Calculated properties

compound & symmetry & case & functional & remark & result \\
\hline
Sr2AgO2Br & R-3m & (11-20) surface, 6.0 Å film & HSE06 & - & surface energy γ 0.62 J m⁻² \\
BaNiCu2 & R-3m & - & PBEsol & - & volume 19.9 Å³/atom \\
tetragonal KBa3Nb4O12 & P4/mmm & neutral niobium self-interstitial (Nb_{i}), 40 atoms per supercell & LDA & - & DOS within ~0.4 eV of E_F 0.302 states/eV per atom \\
YBiNb2O8 & I-4 & - & SevenNet-0 (machine-learned potential) & - & volume 13.3 Å³/atom \\
PbSn4S5 & I4 & neutral S-on-Sn antisite, 30-atom cell & r²SCAN & doubtful: the cells may differ in a second way, such as a distortion that only some of them made, so their differences needn't come from the stated change & largest displacement of a host atom 0.836 angstrom \\
Ag2Cu4AsPS8 & Pm & - & PBEsol & - & onset of the high-absorption region (α ≥ 10/μm) 1.733 eV; reflectivity at 589 nm 32.27 %; n at 589 nm 3.455; optical extinction coefficient at a wavelength of 589 nm 0.746; n at 193 nm 2.274; optical extinction coefficient at a wavelength of 193 nm 1.594 \\
rhombohedral NiHgF6 & R-3 & iridium incorporated on the nickel sublattice (Ir_{Ni}), sublattice concentration 1/4 & vdW-DF-cx & - & calculated HOMO-LUMO gap 0.000 eV \\
cubic HfAuCuIn & F-43m & - & WC & - & DOS within ~0.2 eV of E_F 0.336 states/eV per atom; mean carrier speed at the Fermi energy 7.110 10⁵ m/s \\
tetragonal BaSr3Pd(100) & I4mm & t_film = 9.1 Å & r2SCAN+SOC & doubtful: it includes the strain energy of another functional's geometry & surface energy γ 0.39 J m⁻² \\
monoclinic Ga2AsSb & C2/m & - & r²SCAN & - & DOS within ~0.4 eV of E_F 0.423 states/eV per atom \\
ZnO & P3m1 & Ag substituting for Zn (site 6 of 6), 5.56% Ag & PBEsol & doubtful & net spin magnetic moment per cell 0.339 μB; maximum local spin moment 0.085 μB \\
Zr4Zn2S & C2/m & - & HSE06 & doubtful: it includes the strain energy of another functional's geometry & E_form -0.67 eV/atom \\
hexagonal UPt3(0001) & P63/mmc & t_film = 5.0 Å & PBEsol & - & magnetization M 0.37 μ_B/atom \\
orthorhombic Pd3Te2 & Cmcm & - & AM05 & - & DOS within ~0.4 eV of E_F 0.557 states/eV per atom \\
Pt5In & C2/m & - & vdW-DF-cx & - & DOS within ~0.2 eV of E_F 0.936 states/eV per atom \\
trigonal TaMo3Se7Te & P3m1 & neutral molybdenum vacancy (V_{Mo}) (site 1 of 3), relative to the pure elements, supercell of 36 atoms & HSE06 & doubtful: it includes the strain energy of another functional's geometry & E_f 4.73 eV \\
CaMgAgAu4 & I-4m2 & - & r2SCAN+D3(BJ)-ATM+SOC & - & E_form -0.55 eV/atom \\
Ag3SbSe3 & R-3 & As substituting for Sb, 1 in 4 & r²SCAN & - & substitution energy 0.70 eV \\
FeCu2Al4 & I4/mmm & Si substituting for Al, 1 in 20 & HSE06 & - & DOS within ~0.4 eV of E_F 0.326 states/eV per atom \\
monoclinic Sb4Te3 & C2/m & molybdenum incorporated on the antimony sublattice (Mo_{Sb}) (site 4 of 4), sublattice concentration 1/24 & rVV10 & - & length of lattice vector a 7.605 angstrom; b-axis lattice constant 4.386 angstrom; lattice parameter c 28.21 angstrom; average distance from the impurity site to the 6 nearest atoms 2.879 angstrom; relative change in mean atomic volume -1.141 % \\
La2O3-type U2N3(0001) & - & t_film = 5.7 Å & MS1 & doubtful: it includes the strain energy of another functional's geometry & surface energy γ 1.08 J m⁻² \\
triclinic In7As2Sb5 & P1 & - & r²SCAN & - & length of lattice vector a 4.546 angstrom; b-axis lattice constant 10.16 angstrom; lattice parameter c 11.14 angstrom \\
tetragonal BeCd3S4 & I-42m & gallium incorporated on the cadmium sublattice (Ga_{Cd}) (site 2 of 2), sublattice concentration 1/12 & r²SCAN & - & length of lattice vector a 5.643 angstrom; lattice parameter c 11.05 angstrom; average distance from the impurity site to the 4 nearest atoms 2.410 angstrom; relative change in mean atomic volume -0.249 % \\
cubic ScHfRhZn & F-43m & silver incorporated on the rhodium sublattice (Ag_{Rh}), sublattice concentration 1/8 & PBEsol & - & DOS within ~0.4 eV of E_F 0.715 states/eV per atom \\